{"formula": "tetragonal AlInMgTe4", "sg": "I-4", "case": "uniaxially strained by -1% along [100]", "xc": "DFT (r2SCAN)", "static dielectric constant": 9}
{"formula": "tetragonal SnZnCdSe4", "sg": "I-4", "case": "ε_biax = +2% in the (001) plane", "xc": "r²SCAN+D3(BJ)", "static dielectric constant": 11}